Calculated properties

Q: What does vdW-DF-cx give for Co3NiTe8 in R-3 (remark: doubtful: it includes the strain energy of another functional's geometry)?
A: The energy of mixing from NiTe2 and CoTe2 in the Pa-3 structure is -1.056 meV/atom.